First-principles data

| Formula | Symmetry | Case | Theory | Result | measured |
|---|---|---|---|---|---|
| HgI4 | P-4m2 | - | r2SCAN+rVV10, from the optical spectrum | plasma frequency ω_p of the free electrons 4.55 eV | - |
| Ti36Al20N21 | P-3m1, no. 164 | - | r²SCAN | net spin moment 0.00 μB/atom | - |
| RbScO2 | P63/mmc, no. 194 | - | r²SCAN | formation energy -2.94 eV/atom | - |
| VO(PO4) | Pnma, no. 62 | - | r²SCAN | optical dielectric constant 3.52; lowest optical phonon frequency at Γ -20 cm⁻¹; highest Γ-point phonon frequency including LO–TO splitting 1205 cm⁻¹ | - |
| TlICl | P4/nmm, no. 129 | - | r2SCAN+rVV10 | mass density 5.89 g/cm³; cohesive energy (E_coh) 2.46 eV/atom | - |
| γ-MgH2 | - | - | r²SCAN | formation energy -0.27 eV/atom | MgH2 (P42/mnm): formation enthalpy -75 kJ/mol (298 K) |
| CaLa4ON4 | R3m | - | r2SCAN+rVV10 | net spin moment 0.00 μB/atom | - |
| Na2MgF4 | Pbam | - | r²SCAN | optical dielectric constant 1.86 | - |
| LiBaP | P63/mmc, no. 194 | temperature: 600, doping: 20 | a relaxation time of 10 fs in r2SCAN with spin-orbit coupling | (S²σ)_max for electron doping (CRTA, τ = 10 fs, T = 600 K) 42.8 μW/(cm K²); maximum p-type power factor at 600 K (τ = 10 fs) 26.3 μW/(cm K²) | - |
| AgAlTe2 | I-42d | - | r2SCAN+rVV10 with independent particles and HSE06's gap, at long wavelengths | long-wavelength birefringence in the independent-particle approximation 0.032; static refractive index in the independent-particle approximation 2.72 | - |
| PtBi2 | Fm-3m, no. 225 | - | r2SCAN+rVV10, for the best-conducting or the mean polarisation | energy ħω_pl of the lowest plasma resonance (highest-conductivity or mean polarisation) 14.53 eV | - |
| In2GeSiO6 | P312, no. 149 | - | HSE | theoretical minimum direct band gap 3.87 eV; mass density 5.07 g/cm³ | - |